DFT results

PBE gives HgZnTe2 in P-4m2 (+3% biaxial strain in the (110) plane, other dimensions held) an energy relative to the unstrained cell of 13.84 meV/atom and a mean in-plane stress, positive in tension of 2.161 GPa.
BLYP gives vanadium aluminum carbide MAX phase a density of states within about 0.2 eV of the Fermi level of 0.633 states/eV per atom.